First-principles data

At the r2SCAN+rVV10 level, Tl2CuMgCl5 (space group Cmc21) shows a band centre from the valence band top (filled shells, Cl 3p) of -4.20 eV.

According to r²SCAN, BaAgSn3 intermetallic (space group I4mm) has a states at Fermi level with spin-orbit coupling of 0.25 per eV per atom.